Compound & Space group & Case & Theory & Remark & Result \\
\hline
C1 Zr1 & Fm$\bar{3}$m & slip by 1/2[110] on (001) & DFT (r2SCAN) & - & Burgers vector magnitude of the slip 3.332 Å \\
(2×1)-reconstructed Si(100) carrying one Cl on every dimer atom & - & etch step (*Si)2(*SiCl)GeCl + HCl(g) → (*Si)(*SiCl)GeCl2 + *SiH (HCl breaking the Ge-Si back bond; Ge in place of the reacting Si atom), 1.18 nm² slab cell & RPBE//r²SCAN+rVV10 & r2SCAN+rVV10 missed its lab check on barriers; a lower path may exist & activation energy from the adsorbed state 2.24 eV; transition-state energy vs. reactants at infinite separation 2.29 eV; backward reaction barrier 1.08 eV; max_(i<j) (E$_{j}$ − E$_{i}$) along the reaction path 2.29 eV \\
Al-doped monoclinic ZrO$_{2}$ (P21/c) with Al on 18.8% of cation sites and charge-compensating vacancies on 4.69% of O sites & - & relaxed lattice parameters and positions (zero stress), one Zr$_{26}$Al$_{6}$O$_{61}$ SQS, no configurational averaging & r²SCAN+rVV10 & - & Bader charge of Al (average) 2.59 e; Bader charge of Zr (average) 2.68 e; Bader charge of O (average) -1.40 e \\
Pca2₁ HfO$_{2}$ & - & (001) film, +3% epitaxial strain & DFT (LDA) & not checked against measurements & mean static dielectric constant at fixed strain 24.6; out-of-plane static dielectric constant at fixed strain 23.7; mean optical dielectric constant 5.15; static k value along the long a-axis at fixed strain 21.1; static dielectric tensor component ε$_{22}$ at constant strain 29.1; static k value along the polar c axis at fixed strain 23.7 \\
methylated a-SiO$_{2}$ slab modeling SiOCH, bearing 2.8 Si-CH$_{3}$ groups and 1.4 OH groups per nm² & - & reaction O-H* + Ru(EtCp)2 → O-Ru(EtCp)* + EtCpH (Ru(EtCp)2 = bis(ethylcyclopentadienyl)ruthenium) at a full inhibitor layer of octylphosphonic acid (bound by OctPO3H2 + OH* → PC8H18O3* + H2O; 0.7 per nm²), at a gas pressure of 10 Pa, in a 1.45 nm² simulation cell & transition-state theory on ωB97M-V//r²SCAN+rVV10 & not checked against measurements; one patch of a glass that a learned potential made; the slab may have a lower form; with estimated vibrations & common logarithm of the net per-site reaction rate in s⁻¹ at 150 °C, competition from other reactions ignored -23.0; common logarithm of the net per-site reaction rate in s⁻¹ at 250 °C, competition from other reactions ignored -18.1; common logarithm of the net per-site reaction rate in s⁻¹ at 350 °C, competition from other reactions ignored -15.2 \\
elementary step SiI$_{3}$CH$_{3}$* + * → CH$_{3}$* + SiI$_{3}$* on Cu(111) & - & - & optB88-vdW//rev-vdW-DF2 & the same calculation in rev-vdW-DF2 missed its lab check; the path may rise further; only an estimate, as no saddle converged; further bonds break past the saddle; the top lies below the separated reactants or products & activation barrier relative to the adsorbed reactant 0.02 eV; transition-state energy relative to the gas-phase reactant -0.92 eV \\
Ta_4 on hydroxylated α-Al$_{2}$O$_{3}$(0001) (15.3 bridging OH nm⁻²) & - & - & r²SCAN+rVV10 & this method missed its lab check; reactions weren't searched for, so a lower one may exist & energy of the surface-bond-breaking configuration relative to the lowest-energy intact configuration -2.15 eV \\
Ga$_{2}$O$_{3}$ (amorphous) & - & O atom (bonded to 3 Ga; 3.95 Å from the defect) at interstitial H (charge -1; as a hydroxyl; nearest metals Ga at 2.5 Å, Ga at 2.6 Å, Ga at 2.6 Å, Ga at 2.7 Å and Ga at 3.0 Å) & DFT (r2SCAN) & not checked against measurements; a learned potential made the glass; metals trap two of the electrons, and in HSE06 such forms are almost never as stable as charge +1; without the cell's charged background, about 0.2 eV higher per unit of positive charge; with the core hole its sign may differ & initial-state O 1s binding energy relative to the average for oxygen in the defect-free film 0.06 eV; O 1s binding energy shift without final-state effects, relative to the same atom in the absence of the defect 0.03 eV \\
SiO$_{2}$ on strained Si$_{0.5}$Ge$_{0.5}$(001), lattice-matched in-plane to Si & - & Si dangling bond (backed by two Si and one Ge, a centre of the Pb family) near the interface, 0.9 Å into the Si0.5Ge0.5 from interface 1, total charge +1, reaction: Si-H + H in a bond of the channel → bare Si + H2 & HISS + transition-state theory with a kT/h prefactor & one path at one site in one model; the same calculation in HSE06 missed its lab check & log10 of the zero-point-energy-corrected forward reaction frequency in Hz (s⁻¹) at 125 °C -6.4; log10 of the zero-point-energy-corrected forward reaction frequency in Hz (s⁻¹) at 400 °C 1.7; decadic logarithm of the ZPVE-corrected rate constant of the reverse reaction in s⁻¹ at 125 °C 2.5; decadic logarithm of the ZPVE-corrected rate constant of the reverse reaction in s⁻¹ at 400 °C 7.0 \\
gas-phase ion-pair formation e⁻ + HfCl2(OEt) → HfCl(OEt)⁺ + Cl⁻ + e⁻ & - & - & CCSD(T)//ωB97X-D3(BJ) & not checked against measurements & minimum energy thermochemically required for the reaction at 0 K 8.39 eV \\
SiCl$_{2}$CH$_{3}$ adsorbate on Ir(111) & - & - & rev-vdW-DF2 & this method missed its lab check & ΔE$_{form}$ (ref. CH$_{4}$(g), SiH$_{4}$(g), HCl(g), H$_{2}$(g)) -3.32 eV \\
gas-phase dissociative electron attachment e⁻ + GeMe(NH2) → GeMe + NH2⁻ & - & - & r²SCAN-D4//ωB97X-D3(BJ) & not checked against measurements & minimum energy thermochemically required for the reaction at 0 K 3.12 eV \\
TiO$_{2}$ (rutile) & - & (111)-oriented film under -1% epitaxial strain, C2/m symmetry, axes of the ideal rutile cell, a ≤ b & DFT (PBEsol) & not checked against measurements; its symmetry isn't settled & lattice constant a 4.560 Å; cell parameter along the b axis 4.560 Å; c-axis length 2.943 Å; V/f.u. 30.59 Å³; max(abs(α − 90°), abs(β − 90°), abs(γ − 90°)) 0.7 degrees \\
amorphous multicomponent oxide with In, Ga and Zn cations in a mole ratio of 4:2:3 & - & O atom (bonded to 1 In and 2 Ga; 2.52 Å from the defect) at an O vacancy holding two H (charge 0; as two H on metals; the missing O was bonded to 2 In and 2 Ga; nearest metals Ga at 1.7 Å, Ga at 2.2 Å, In at 2.4 Å, In at 2.4 Å and Zn at 3.6 Å) & HSE06 on r²SCAN geometries & such values missed their lab check; a learned potential made the glass; the sign means little, as η is near 1 & C_Q (e²qQ/h) of ¹⁷O 4.44 MHz \\
H loss from CHNH* to give CNH* and H* on Si-terminated C49-TiSi$_{2}$(021) (a axis shortest, b axis longest) & - & - & harmonic transition-state theory on RPBE//rev-vdW-DF2 & - & log10 of the forward rate coefficient in s⁻¹ at 200 °C 4.9; log10 of the forward rate coefficient in s⁻¹ at 300 °C 6.2; log10 of the forward rate coefficient in s⁻¹ at 400 °C 7.2; base-10 logarithm of the per-site reverse rate constant in s⁻¹ at 300 °C and unit coverages 9.4 \\
reaction Si(OH)$_{2}$(CH$_{3}$)(OSiH$_{3}$) + NH$_{2}$OH → Si(OH)$_{2}$(CH$_{3}$)(ONH$_{2}$) + SiH$_{3}$(OH) in aqueous solution & - & 1 M in pure H2O, no dissociation, no explicit solvent waters & r²SCAN-D4/SMD//B3LYP-D4 & checked against only a few measurements & change in Gibbs energy on reaction at 25 °C 17.5 kJ mol⁻¹ \\
low-density a-InGaZnO$_{4}$ (ρ = 5.53 g/cm³) & - & Zn atom (neighbours O at 2.00, 2.05, 2.12, 2.19 and 2.33 Å; H at 1.67 Å; nearest metal Ga at 2.82 Å; 1.67 Å from the defect) at interstitial H (charge -1; as H on metal; nearest metals Zn at 1.7 Å, Ga at 1.8 Å, Zn at 2.2 Å, Ga at 2.9 Å and Ga at 3.1 Å) & HSE06 ΔSCF on r²SCAN geometries & not checked against measurements; a learned potential made the glass; usually not the lowest form at this charge; without the cell's charged background, about 0.2 eV higher per unit of positive charge & zinc 2p core-level binding energy minus its mean value in the film without defects -0.56 eV \\
gas-phase reaction MoOCl4 + cyclo[OSiH2OSiH2OSiH2] → MoO(OSiH2OSiH2OSiH2Cl)Cl3 & - & second reactant: a molecular model of a siloxane ring of three Si; surface modeled: silica & transition-state theory with Eckart tunneling on PBE0-D3(BJ)//ωB97X-D3(BJ) & not checked against measurements & log10 k$_{HPL}$ at 100 °C (k in cm³/molecule/s) -24.5; log10 k$_{HPL}$ at 200 °C (k in cm³/molecule/s) -22.5; log10 k$_{HPL}$ at 300 °C (k in cm³/molecule/s) -21.2; log10 k$_{HPL}$ at 400 °C (k in cm³/molecule/s) -20.2 \\
Ru(0001)-(2×2) with 0.25 ML of O in hcp sites & - & N atom (bonded to 2 H, and to 2 Ru of the surface) of intact adsorbed NH2, at a coverage of 0.99/nm² & PBEsol ΔSCF on r²SCAN+rVV10 geometries & not checked against measurements & work-function-corrected N 1s binding energy shift vs. N with 3 bonded H neighbours in NH$_{3}$ vapour (Φ of the adsorbate-free surface added) -2.14 eV \\
P42/nmc-phase Hf$_{0.5}$Zr$_{0.5}$O$_{2}$ whose cation sites are 6.25% Lu and whose O sites are 1.56% vacant, the vacancies compensating the dopant & - & epitaxially strained to the (001) plane of the polar phase at -2% biaxial strain, in its own lowest-energy orientation, single Hf$_{15}$Zr$_{15}$Lu$_{2}$O$_{63}$ SQS & DFT (r2SCAN) & the same calculation in r2SCAN+rVV10 missed its lab check & mean static dielectric constant at fixed strain 40.2; static permittivity normal to the film at fixed strain, with its fourfold axis in the film's plane 53.1; lowest principal clamped static permittivity ε^S 19.9; median principal value of the static relative permittivity tensor, constant strain 46.6; maximum principal static dielectric constant, strain-clamped 54.1 \\
the gas-phase dissociative ionization e⁻ + Fe(C2H4)(CO)4 → Fe(C2H4)(CO)3⁺ + CO + 2 e⁻ & - & - & B2GP-PLYP-D3(BJ)//ωB97X-D3(BJ) & not checked against measurements; the double hybrid and the other functionals disagree; a ground state's spin is unsure & minimum energy thermochemically required for the reaction at 0 K 10.22 eV \\
electron-induced dipolar dissociation of gaseous PdOCl into O⁻ and PdCl⁺ & - & - & B2GP-PLYP-D3(BJ)//ωB97X-D3(BJ) & not checked against measurements & minimum energy thermochemically required for the reaction at 0 K 10.84 eV \\
In$_{2}$O$_{3}$ (amorphous) & - & O atom (bonded to 3 In; 3.67 Å from the defect) at interstitial H (charge +1; as a hydroxyl; nearest metals In at 2.7 Å, In at 2.7 Å, In at 2.8 Å, In at 3.1 Å and In at 3.3 Å) & LAK on r²SCAN geometries & such values missed their lab check; a learned potential made the glass; includes a lasting rearrangement of the glass & C_Q (e²qQ/h) of ¹⁷O 4.38 MHz \\
polar o-ZrO$_{2}$ with 3.12% of the cations replaced by Sr and 1.56% of the O sites left vacant as compensation & - & (001) layer biaxially strained by 0%, one Zr$_{31}$SrO$_{63}$ quasirandom cell, no configurational averaging & DFT (PBEsol) & not checked against measurements & calculated E$_{g}$ (counting any defect levels) 3.5 eV \\